crystal	functional	remark	ETS − EIS, with the reactants adsorbed separately as the initial state [eV]
the reaction cyclo[C(CC)CHCHC(CH)CHCH]* + O* → cyclo[C(C)CHCHC(CC)CHCH]* + OH* on Ru(0001)	optB88-vdW//rev-vdW-DF2	the same calculation in rev-vdW-DF2 missed its lab check	1.57